With LDA, we obtain for rhombohedral BFTe (space group R3m) (remark: without LO-TO splitting) a highest phonon wavenumber at q = 0 (without LO–TO splitting) of 1179 cm-1. Calculations on CuPd2Sn (space group Fm-3m) with PET-OMat-S (machine-learned potential) (remark: without LO-TO splitting) yield a highest phonon wavenumber at q = 0 (without LO–TO splitting) of 171 cm-1. With r2SCAN, we obtain for orthorhombic Cd2PbS2Se2 (space group Fmm2) (remark: without LO-TO splitting) a highest phonon wavenumber at q = 0 (without LO–TO splitting) of 287 cm-1. With PBEsol, we obtain for orthorhombic La2O5Se (space group Aem2) (8 GPa) (remark: without LO-TO splitting) a highest phonon wavenumber at q = 0 (without LO–TO splitting) of 811 cm-1.